Simulation summary

MS2 gives Ni4Pt (space group I4/m, no. 87) ((001) in-plane biaxial strain of +1.6%) a density of states within about 0.2 eV of the Fermi energy of 1.044 states/eV per atom, a spin polarisation near the Fermi level of -68.73 % and a maximum local spin moment of 0.899 Bohr magnetons.

LDA predicts that MnV4 (space group R-3m, no. 166) has a density of states within about 0.2 eV of the Fermi energy of 1.038 states/eV per atom.

vdW-DF predicts that AlPd7 (space group I4/mmm, no. 139) has a density of states within about 0.2 eV of the Fermi energy of 1.081 states/eV per atom.

optB88-vdW gives BaAgIn6 (space group P4/mmm) a density of states within about 0.2 eV of the Fermi energy of 0.287 states/eV per atom.

r2SCAN+D3(BJ) predicts that 1T-S2V (space group P-3m1, no. 164) ((10-10) in-plane biaxial strain of -1%) has a density of states within about 0.2 eV of the Fermi energy of 0.714 states/eV per atom, a ⟨v_F⟩ of 3.190 10⁵ m/s, an E(ε) − E(0) of 1.470 meV atom⁻¹ and a mean in-plane stress (negative in compression) of -1.391 GPa.

MS-B86bl gives Ge2Mo2Si4W (space group C2/m, no. 12) a density of states within about 0.2 eV of the Fermi energy of 0.090 states/eV per atom.

SCAN predicts that CuSi (space group Immm, no. 71) has a density of states within about 0.2 eV of the Fermi energy of 0.242 states/eV per atom and a ⟨v_F⟩ of 8.680 10⁵ m/s.

LDA predicts that Mo2RuTi2 (space group I4/mmm, no. 139) (ε = +2.4% along [100], all other strain components zero) has a density of states within about 0.2 eV of the Fermi energy of 0.514 states/eV per atom.